DFT results

WMoAs2Br2 (P3m1), +1% biaxial strain in the (0001) plane
functional: r2SCAN+D3(BJ)
cell length a: 3.312 angstrom
c lattice constant: 13.12 angstrom
crystal density: 7.855 g cm⁻³
mean distance to the closest neighbouring atom: 2.570 angstrom
minimum first-shell distance around Mo: 2.560 angstrom
maximum first-shell Mo–neighbour separation r_max: 2.590 angstrom